First-principles data

Task: estimate the HSE06+rVV10 on r²SCAN+rVV10 geometries result for one Hf atom on free-standing pristine monolayer 1T-HfSe2 (remark: not checked against measurements; assumes that the spin changes freely).
Answer: barrier to pass through the sheet from where it lands 1.76 eV

Task: estimate the RPBE on r²SCAN+rVV10 geometries result for single Al atom on free-standing ML 1H-MoS<sub>2</sub> with one empty S column (remark: not checked against measurements; assumes that the spin changes freely).
Answer: barrier to pass through the sheet from where it lands 2.49 eV